F⁻-mediated splitting of Ti(OH)F₂-OTi(OH)₃ (TiO₂ model cluster) at its Ti–O bond under aqueous conditions, with 3 extra explicit water molecules and 1 M etchant, route where the new group first attaches to the metal by LC-ωPBE-D3(BJ)/SMD//B3LYP-D4 (remark: this method missed its lab check; no saddle was found, so a constrained structure stands in for it; includes the metal's uptake of water; the metal may hold too few waters; forms with a further bridge, which can be much lower, were left out) → relative Gibbs energy of TS3 (Ti-O scission, 25 °C, separated reactants = 0) -9.6 kJ/mol
diamond cubic Si (Fd-3m), Pt on Si's site next to Sn on Si's site, charge -1, spin 1/2, about C1 symmetry, nucleus: Sn with 3 Si at 2.55 to 2.56 Å and 1 Pt at 2.56 Å, part of the defect, 2.56 Å from the atom with the most spin by r2SCAN on HSE06 geometries (remark: sensitive to the k-mesh) → Voronoi spin population of the atom 0.006 electrons
strained Si(001)-2x1:H (−1.5% in-plane, negative for compression), neutral Bi atom on Si's site, surface supercell of 2.29 nm² by r2SCAN+rVV10 (remark: this method missed its lab check; the dopant has lost some of that site's bonds) → layer-9-to-top-layer segregation energy, negative values favour segregation -0.29 eV
amorphous SiO2 with 4.1 OH per nm², band of the antisymmetric Si-O stretch of O bonded to two Si (one mode per cell) at the reacting site before the step O-H* + O-Si(nPr)Cl2* → (O)2Si(nPr)Cl* + HCl (earlier: Si(nPr)Cl3 binds at O-H and loses Cl as HCl), 1.5 nm² cell by PBEsol (remark: such values missed their lab check in r2SCAN+rVV10; one small patch, and a learned potential made the glass) → harmonic frequency 1084 cm^-1
2H-AlN, nearest-neighbor Mg(Al)–C(N) pair, charge +1, spin 1/2, about C1 symmetry, nucleus: N with 4 Al at 1.85 to 1.90 Å, 3.09 Å from the atom with the most spin by r2SCAN on HSE06 geometries (remark: this charge is never the stable one; in a test radical the isotropic part was over 25% off the all-electron value) → isotropic ¹⁴N hfcc 8.31 MHz, ¹⁴N dipolar HFCC A_dip (A∥ = A_iso + 2A_dip) 2.40 MHz
the gas-phase oxidative addition Mo(CH2CHCHCH2)2 + Si2H6 → Mo(CH2CHCHCH2)2(SiH3)2 by transition-state theory with Eckart tunneling on PBE0-D3(BJ)//ωB97X-D3(BJ) (remark: the same calculation in ωB97M-V missed its lab check on rates; needs a change of spin, so may be far slower; may be far slower at low pressure; a path in another spin may be far faster) → triplet-channel log₁₀[k∞(100 °C)/(cm³ molecule⁻¹ s⁻¹)] -17.7, triplet-channel log₁₀[k∞(200 °C)/(cm³ molecule⁻¹ s⁻¹)] -17.1, triplet-channel log₁₀[k∞(300 °C)/(cm³ molecule⁻¹ s⁻¹)] -16.7, triplet-channel log₁₀[k∞(400 °C)/(cm³ molecule⁻¹ s⁻¹)] -16.4
rhombohedral Bi₂Se₃, K(Bi) defect by HSE06 → nearest-neighbour distance dNN of K (neighbour: Se), charge 0 3.10 Å, K displacement from the ideal lattice site, charge state 0 0.37 Å, nearest-neighbour distance dNN of K (neighbour: Se), charge -2 3.12 Å, K displacement from the ideal lattice site, charge state -2 0.07 Å
solid Mg(C9H15BN)2 (C9H15BN has SMILES CC1=CB(N(C)C)C=C(C)[CH-]1), crystal of discrete molecules packed in P21/c, 2 f.u. in the primitive cell by rev-vdW-DF2 (remark: this method missed its lab check on differences between like compounds) → change in zero-point vibrational energy (ZPVE) upon sublimation -4.1 kJ/mol
the reaction IrO* → Ir* + O* on Ir(100) by rev-vdW-DF2 (remark: this method missed its lab check; a much lower path may exist) → barrier height from the adsorbed reactant to the transition state 1.67 eV
β-Si₃N₄(0001) surface terminated with 6.0 NH₂ and 6.0 NH per nm², band of the symmetric N-H stretch of weakly hydrogen-bonded NH2 bonded to Si (one mode per cell) at the reacting site after the step N-H* + Hf(NMe2)4 → N-Hf(NMe2)3* + HNMe2, simulation cell of 1.5 nm² by r2SCAN+rVV10 (remark: such values missed their lab check in r2SCAN+rVV10; the product may have lower forms) → harmonic frequency 3503 cm^-1, harmonic frequency of the deuterated isotopologue (D replacing H) 2534 cm^-1
anatase (TiO₂), Co(Ti) defect, charge +1, spin 1, about Cs symmetry, nucleus: Co with 6 O at 1.77 to 1.94 Å, part of the defect and with the most spin by HSE06 (remark: transition-metal guests' couplings missed their lab check; a lower, rearranged state exists; the orbital term is left out, and may be large) → ⁵⁹Co isotropic hyperfine parameter a -84.2 MHz, anisotropic ⁵⁹Co hyperfine parameter b (A∥ = a + 2b) -82.7 MHz
ZB GaAs, Ag(Ga) defect, charge -1, spin 1/2, about C1 symmetry, nucleus: As with 3 Ga at 2.40 to 2.43 Å and 1 Ag at 2.51 Å, 4.09 Å from the atom with the most spin by PBEsol on HSE06 geometries (remark: sensitive to the k-mesh; the isotropic part lacks core polarization; in a test radical the isotropic part was over 25% off the all-electron value) → ⁷⁵As isotropic hyperfine coupling constant a_iso 16.8 MHz, axial component T of the As-75 hyperfine tensor (A∥ = a_iso + 2T) 17.6 MHz
a-Ga-Zn-O (cation ratio Ga:Zn = 1:2), Zn atom (bonded to 5 O; 3.54 Å from the defect) at an O vacancy holding one H (charge -1; as H on metal; the missing O was bonded to 1 Ga and 2 Zn; nearest metals Zn at 1.3 Å, Zn at 2.0 Å, Ga at 2.7 Å, Ga at 3.2 Å and Ga at 3.4 Å) by LAK on r2SCAN geometries (remark: such values missed their lab check; a learned potential made the glass; metals trap two of the electrons, and in HSE06 such forms are almost never as stable as charge +1) → ⁶⁷Zn C_Q -20.6 MHz
scandium and hydrogen co-doped monoclinic Hf₀.₅Zr₀.₅O₂ (P21/c) with cation-site and anion-site dopant fractions of 3.12% and 1.56% respectively, zero stress, one Zr₁₆Hf₁₅ScO₆₃H special quasirandom structure (SQS) by r2SCAN+rVV10 → ⟨ε^S⟩, static relative permittivity 18.3, smallest principal component of the clamped static dielectric tensor 15.1, intermediate principal static κ at fixed strain 19.1, ε_max^S (static, largest principal value) 20.6
a-InGaZnO (In:Ga:Zn = 1:1:4), O atom (of a hydroxyl; neighbours Ga at 1.87 Å (which has 4 O), Ga at 1.94 Å (5 O); H at 0.990 Å; 0.99 Å from the defect) at interstitial H (charge +1; as a hydroxyl; nearest metals Zn at 2.3 Å, Ga at 2.4 Å, Zn at 2.5 Å, Ga at 2.6 Å and Zn at 3.1 Å), smeared by 1 eV, energy axis anchored to the peak position measured for ZnO by r2SCAN with a full core hole (remark: such values missed their lab check; a learned potential made the glass; includes a lasting rearrangement of the glass) → O K-edge onset energy (σ = 0.25 Mb) 534.12 eV, normalized first moment of the O K-edge XAS spectrum over 528–548 eV 539.88 eV, O K-edge NEXAFS peak energy (sole peak) 539.3 eV
(111) face of bare aluminum, ordered monolayer of the phosphonic acid C18H39O3P (R-PO(OH)2 → RPO3* + H2, R = octadecyl) by r2SCAN+rVV10 on rev-vdW-DF2 geometries (remark: not checked against measurements; a thicker slab binds a little more weakly; a small difference, which magnifies errors; at one density or more, the molecules pull a cation off the surface, and may etch it) → grafting energy per additional molecule between grafting densities of 4.15 and 4.84 nm⁻² (negative = favourable) -9.1 eV
alpha-GaN, nearest-neighbor V(N)–Ca(Ga) pair, most favourable atomic arrangement for each defect charge by r2SCAN (remark: not checked against measurements) → trace of the relaxation volume tensor for q = +2, EF at the VBM 14.8 Å³, Ω_rel for q = +2 with EF at the conduction-band minimum 26.2 Å³, linear strain dependence of the formation energy under in-plane biaxial tension on (001), defect charge +2, Fermi level pinned at the valence band edge -370 meV/%, dE_f/dε for uniaxial stress ∥ [100] (ε > 0 in tension, q = +2, EF = E_VBM, min. over orientations) -130 meV/%, strain coefficient of the formation energy (tension positive) for uniaxial loading along [100] with free lateral relaxation, most positive over orientations, charge +2, Fermi level at EV -122 meV/%
gaseous BH(OH), name: hydrido(hydroxo)boron by binary-encounter-Bethe (BEB) theory on G0W0 levels//ωB97X-D3(BJ) (remark: not checked against measurements) → 10 eV total electron ionisation (EI) cross-section 0.158 Å², 12 eV total electron ionisation (EI) cross-section 0.364 Å², 15 eV total electron ionisation (EI) cross-section 0.662 Å², 20 eV total electron ionisation (EI) cross-section 1.56 Å², 30 eV total electron ionisation (EI) cross-section 2.92 Å², 50 eV total electron ionisation (EI) cross-section 4.05 Å²
InGaAs2, recoiling As atom, CuAu-ordered zinc blende structure, bonded to 2 Ga and 2 In, 144-atom cell at 0 K, kicked about 3° off [1-1-1], 66° from pointing at a bonded neighbour, on a line that passes 2.3 Å from the As atom 3.7 Å ahead, one trajectory after a recoil of 10.9 eV by PBEsol on r2SCAN geometries (remark: not checked against measurements) → trajectory maximum of E_pot − E_pot(perfect crystal) 8.00 eV
diamond (C), Ba(C) defect, defects of charge -2, ignoring scattering from mobile carriers by r2SCAN + T-matrix and Boltzmann transport (remark: this method missed its lab check on dopants that give free carriers) → defect concentration for a 10% reduction in lattice thermal conductivity at 300 K 1.1e+18 cm⁻³, defect concentration for a 50% reduction in lattice thermal conductivity at 300 K 1.4e+19 cm⁻³
a-In-Zn-O (cation ratio In:Zn = 2:1), In atom (bonded to 5 O; 2.94 Å from the defect) at an O vacancy (charge +2; the missing O was bonded to 4 In; nearest metals In at 2.4 Å, In at 2.4 Å, In at 2.7 Å, In at 2.9 Å and Zn at 3.6 Å) by HSE06 on r2SCAN geometries (remark: such values missed their lab check, which had only other elements; a learned potential made the glass) → ¹¹⁵In nuclear quadrupole coupling constant (C_Q) 465 MHz
bare (110) surface of rutile SnO₂, band of the Mo-O stretch of O bonded to Mo (one mode per cell) at the reacting site after the step MoO2Cl2 → MoO2Cl* + Cl*, simulation cell of 1.3 nm² by PBEsol (remark: not checked against measurements; the product may have lower forms; rough, from few k-points) → IR intensity per cell summed over both in-plane directions 3.1 km/mol
titanium substituting for molybdenum in a free-standing 2H Janus MoSSe single layer by rev-vdW-DF2 (remark: such values missed their lab check) → donor level (1+/0) above Ev -0.20 eV, donor level (1+/0) below Ec 1.82 eV, ε(+1/0) − E_vac -6.06 eV, acceptor level (0/1-) above Ev 0.64 eV, acceptor level (0/1-) below Ec 0.97 eV, ε(0/-1) − E_vac -5.22 eV
the reaction NH3* → NH2* + H* on Rh(211) precovered with 1.7 acac per nm², 1.78 nm² cell, acac: acetylacetonate by harmonic transition-state theory on RPBE//rev-vdW-DF2 → log10 kf(200 °C) in s⁻¹ 1.9, log10 kf(300 °C) in s⁻¹ 3.9, log10 kf(400 °C) in s⁻¹ 5.2, log10 of the backward rate constant in site⁻¹ s⁻¹ at 300 °C and unit coverages 2.2